Simulation summary

Crystal  Space group  Case  Method  Remark  Change in relaxed work of separation per Se atom (bulk-to-surface segregation energy, negative if embrittling) [eV]  Relative change in relaxed W_sep vs. the pure crystal [%]  Energy per unit cross-sectional area to cleave into two relaxed surfaces [J m⁻²]
aluminum nitride  P6_3mc, No. 186  (10-10) cleavage through a layer of substitutional Se on N sites, wurtzite phase, Se areal density 1.62 nm⁻², i.e. 1 per 4 in-plane primitive cells, no net charge, cleavage between atomic layers separated by 1.79 Å, mixed Al/N termination on each side  PBEsol on rescaled r²SCAN geometries  not checked against measurements; may depend on the slab's thickness  -5.05  -27.8  3.39